First-principles data

[RPBE] Mg at the Σ11 (113)[1-10] symmetric tilt grain boundary in fcc Ir, one solute atom per 0.86 nm² (remark: only its sign in r2SCAN was checked against measurements): Rice-Wang change in the work of separation per solute atom (negative if embrittling) (solute left where the cleavage finds it) = -0.67 eV
[B3LYP-D4/C-PCM] second transition state in the aqueous cleavage of the B-N bond of B(OH)2-NHBH2 (a cluster model of boron nitride) by water (helped by H3PO4), 3 further explicit waters, etchant at 1 mol/L, associative path; at this point: 2 H transfers: B-N distance (bond to the leaving group) = 1.589 Å, magnitude of the imaginary frequency = 1044 cm-1
[transition-state theory on optB88-vdW//r²SCAN+rVV10] amorphous InGaZnO4 with 6.9×10¹⁴ OH/cm², reaction O-H* + HfCl4 → O-HfCl3* + HCl at a full inhibitor layer of (dimethylamino)trimethylsilane (bound by SiMe3(NMe2) + H* → SiC3H9* + C2H7N; 3.4 per nm²), less one molecule per cell,, surface cell area 1.16 nm², p = 10 Pa (remark: not checked against measurements; from a constrained structure, not a true saddle; one patch of a glass that a learned potential made; the rate leaves out the wait in a deeper state, so may be far too fast; the slab has a lower form; the top may be a constrained point on the way into the layer; with estimated vibrations): log10 of the rate constant of the reaction from the adsorbed state in s⁻¹ (250 °C) = 8.5
[B3LYP-D4/C-PCM with no outer waters] aqueous [SbF(OH)4]²⁻, distorted square pyramidal, singlet: O-H bond length of the most positive H = 0.972 Å, zero-point energy = 130.0 kJ/mol, coordination number of Sb = 5
[scalar-relativistic PBE0] an isolated pair of neutral Na and Re atoms, lowest electronic state found, relative to the separate atoms (remark: not checked against measurements; lacks spin-orbit coupling, which matters here): interaction energy (0.9 Å apart) = 148.5 eV, interaction energy (1 Å apart) = 96.57 eV, interaction energy (1.1 Å apart) = 63.24 eV, interaction energy (1.2 Å apart) = 41.98 eV, interaction energy (1.3 Å apart) = 28.21 eV, interaction energy (1.4 Å apart) = 18.93 eV
[RPBE on r²SCAN geometries] titanium trialuminide (TiAl3) [No. 139], zirconium diffusing by the vacancy mechanism, Al-site substitutional–vacancy pair, vacancy also on the Al site (remark: not checked against measurements; the host rearranges differently round the pair and the lone vacancy): solute-vacancy binding energy (positive if they attract) = 0.68 eV
[DFT (r2SCAN)] amorphous In-Ga-Zn-O (In:Ga:Zn = 1:1:2), O atom (bonded to 3 In; 3.86 Å from the defect) at interstitial H (charge +1; as a hydroxyl; nearest metals Zn at 2.3 Å, In at 2.5 Å, Zn at 2.6 Å, In at 2.7 Å and Zn at 3.2 Å) (remark: not checked against measurements; a learned potential made the glass; without the cell's charged background, about 0.2 eV higher per unit of positive charge; with the core hole its sign may differ): initial-state O 1s binding-energy shift (relative to its element's mean in the defect-free film) = -0.61 eV, initial-state O 1s binding-energy shift (relative to the same atom without the defect) = -0.07 eV
[optB88-vdW//rev-vdW-DF2] decomposition of adsorbed BH2OC(CF3)(CHC(CF3)(O)) to adsorbed hfac and BH2 on Rh(111), hfac: hexafluoroacetylacetonate (remark: the same calculation in rev-vdW-DF2 missed its lab check; a bond is so stretched that an adsorbate may be little more than its pieces; the barrier may be far too high, as the path may not begin at the reactant's lowest pose): activation barrier from the adsorbed reactant = 0.68 eV
[r²SCAN+rVV10] otherwise hydrogen-covered (0001) face of 4H-SiC with bilayer steps, reaction C2H4(g) → C2H4* (addition to dangling bonds; one C atom bonds to each site) at an atom of a step's edge and a top atom bonded to it (bare C and bare Si), cell cross-section 2.62 nm² parallel to the surface (remark: this method missed its lab check on barriers; no saddle was found): activation barrier (from the start of the path) = 0.00 eV
[r²SCAN-D4/SMD//B3LYP-D4 with no outer waters and a literature proton hydration energy] the aqueous half-reaction [Cu(NO2)(H2O)5]⁺ + e⁻ ⇌ [Cu(NO2)(H2O)3] + 2 H2O, ligand, in any protonation state: nitrite (remark: the same calculation in ωB97M-V/SMD missed its lab check; the method's mean absolute error on like measurements is 0.26 V): standard reduction potential vs SHE = 0.25 V
[r²SCAN+rVV10//rev-vdW-DF2] SiBr2_ads → SiBr_ads + Br_ads on silicon-terminated TiSi2(111) with the C54 structure (remark: not checked against measurements): reaction energy (each species adsorbed separately) = 0.03 eV
[r²SCAN+rVV10] HfO2:Er (18.8 cat%) in the monoclinic P21/c phase with compensating V_O on 4.69% of sites, fully relaxed, single Hf26Er6O61 SQS (remark: not checked against measurements): mean optical permittivity = 4.40
[scalar-relativistic ωB97M-V] single gas-phase pair of neutral As and Hg atoms, lowest unrestricted SCF solution located (remark: unlike r2SCAN's): net number of unpaired spins (0.35 Å apart) = 3, net number of unpaired spins (2.2 Å apart) = 1
[transition-state theory with Eckart tunneling on ωB97M-V//ωB97X-D3(BJ)] gas-phase reaction MoO2Br2 + C6H5OH → MoO(OC6H5)(OH)Br2, second reactant: a molecular model of a phenolic hydroxyl; surface modeled: an oxidised carbon mask, or a resist (remark: not checked against measurements): log10 of the rate constant in cm³ molecule⁻¹ s⁻¹ (100 °C, high-pressure limit) = -25.9, log10 of the rate constant in cm³ molecule⁻¹ s⁻¹ (200 °C, high-pressure limit) = -23.9, log10 of the rate constant in cm³ molecule⁻¹ s⁻¹ (300 °C, high-pressure limit) = -22.5, log10 of the rate constant in cm³ molecule⁻¹ s⁻¹ (400 °C, high-pressure limit) = -21.5
[PBE0-D3(BJ)//ωB97X-D3(BJ)] gas-phase dissociative ionization e⁻ + Si(tBu)Cl3 → Si(tBu)Cl2 + Cl⁺ + 2 e⁻ (remark: not checked against measurements): thermochemical threshold energy at 0 K = 17.66 eV
[HSE06 on r²SCAN+rVV10 geometries] α-PbO2-type TiO2 with 2 Sc for Ti and 2 Cl for O in 8 formula units, lowest arrangement found, stress-free (remark: the same calculation in r2SCAN+rVV10 missed its lab check; the α-PbO2-type cell is partly reconstructed; these methods wrongly put other TiO2 phases below rutile; the α-PbO2-type cell's phonons weren't tested): energy relative to the rutile phase = -3.7 meV per formula unit
[B2GP-PLYP-D3(BJ)//ωB97X-D3(BJ)] the gas-phase ion-pair formation e⁻ + ReO3Br → ReO2Br⁺ + O⁻ + e⁻ (remark: not checked against measurements): thermochemical threshold energy at 0 K = 14.31 eV
[PBEsol ΔSCF on r²SCAN+rVV10 geometries] Mo(110) (clean surface), C atom (bonded to H and 2 C, and to Mo of the surface; C-C 1.43 to 1.45 Å, C-surface Mo 2.58 Å; one of 2 alike) of intact adsorbed benzotriazole, surface coverage 0.89 nm⁻² (remark: not checked against measurements): core-level C 1s binding-energy shift (relative to C bonded to H and 2 C in gaseous benzotriazole, 1.38 and 1.41 Å from its heavy neighbours, after adding the adsorbate-free surface's work function) = -1.22 eV
[DFT (LDA)] polar orthorhombic (Pca21) ZrO2 with Sr on 3.12% of the cation sites and compensating vacancies on 1.56% of the O sites, Zr31SrO63 SQS (one configuration), (111) film, in-plane strain +2% biaxial, single domain, long axis labelled 1, polarization axis labelled 3 with its sense taken from the fluorite parent (remark: not checked against measurements): elastic constant C11 = 325 GPa, elastic constant C22 = 362 GPa, elastic constant C33 = 361 GPa, elastic constant C23 = 120 GPa, elastic constant C13 = 107 GPa, elastic constant C12 = 132 GPa
[optB88-vdW//r²SCAN+rVV10] amorphous TiO2 with 4.1 OH per nm², reaction O-H* + Ti(NMe2)4 → O-Ti(NMe2)3* + HNMe2 (Ti(NMe2)4 = tetrakis(dimethylamido)titanium) at a full inhibitor layer of butanethiol (bound by BuSH + OH* → C4H9S* + H2O; 2.7 per nm²), 1.46 nm² cell (remark: not checked against measurements; a surface atom is drawn up, over an unknown barrier; one patch of a glass that a learned potential made; the separated products may be too high): reaction energy (from the separated reactants to the separated products) = -0.84 eV
[PBE0-D3(BJ)/SMD//B3LYP-D4] Si-Si bond cleavage in Si(SiH3)F2-SiH3 (a cluster model of silicon) by HCl in aqueous solution, associative reaction path, 1 M etchant as a preformed complex, 3 added explicit waters (remark: this method missed its lab check; in ωB97M-V/SMD it lies below a neighboring minimum, so is no barrier from that side): Gibbs energy of the first transition state relative to the separated reactants (Si-Cl forms and H transfer, 25 °C) = 23.1 kJ/mol
[DFT (r2SCAN)] SnO2 (P42/mnm) heavily doped with Br to 1.1×10²¹ cm⁻³ (2.08% substitution of O), periodic array of neutral dopants, at the undoped r2SCAN lattice, site symmetry m (remark: not checked against measurements; another form is close in energy, and other methods may prefer it): mean nearest-neighbor distance of Br = 2.460 Å, shortest nearest-neighbor distance of Br = 2.412 Å, longest nearest-neighbor distance of Br = 2.484 Å, displacement of Br from the lattice site = 0.46 Å, mean nearest-neighbor distance of the replaced atom in the undoped host = 2.064 Å, mean linear lattice strain if the cell were freed = 0.879 %
[transition-state theory on optB88-vdW//r²SCAN+rVV10 (no better than guessing on published processes)] bare Ru(0001) versus methylated amorphous SiO2 (a model of SiOCH), with 2.8 Si-CH3 and 1.4 OH per nm², initial uptake of (1,3-cyclohexadiene)(p-cymene)ruthenium after the inhibitor bis(dimethylamino)dimethylsilane (100 Pa; a layer with a one-molecule gap in each cell wherever it stays, which leaves SiOCH with none), at 10 Pa precursor (remark: r2SCAN+rVV10 missed its lab check on sticking probabilities; first steps on ideal surfaces, not a film's selectivity; one patch of a glass that a learned potential made; the limits are for a further step that takes 1 s or no time; the slab may have a lower form; this approach missed its lab check on selectivity; uptake on Ru(0001) is rough; uptake on SiOCH may be too low): lower limit of log10 of the uptake rate on Ru(0001) over that on SiOCH (150 °C) = 1.2, lower limit of log10 of the uptake rate on Ru(0001) over that on SiOCH (250 °C) = 1.2, lower limit of log10 of the uptake rate on Ru(0001) over that on SiOCH (350 °C) = 1.2, upper limit of log10 of the uptake rate on Ru(0001) over that on SiOCH (150 °C) = 10.7, upper limit of log10 of the uptake rate on Ru(0001) over that on SiOCH (250 °C) = 8.3, upper limit of log10 of the uptake rate on Ru(0001) over that on SiOCH (350 °C) = 9.2
[DFT (r2SCAN)] interstitial O at the Σ3 (111)[1-10] symmetric tilt grain boundary in fluorite NiSi2, one impurity atom per 0.88 nm² (remark: not checked against measurements): Rice-Wang change in the work of separation per solute atom (negative if embrittling) (solute at its most stable site on either fracture surface) = 0.24 eV, change in the work of separation per area (solute at its most stable site on either fracture surface) = 0.04 J/m², free-surface segregation energy from an interstitial site in bulk NiSi2 (negative if bound) (solute at its most stable site on either fracture surface) = -1.47 eV